{"formula": "β-PbO2", "sg": "P42/mnm", "experimental value": "formation enthalpy -276.6 kJ/mol (β, tetragonal, 298 K)", "xc": "DFT (r2SCAN)", "ΔEf [eV per atom]": -0.96}
{"formula": "Hf2PON", "sg": "P3m1", "xc": "DFT (r2SCAN)", "magnetic moment [μ_B/atom]": 0.00}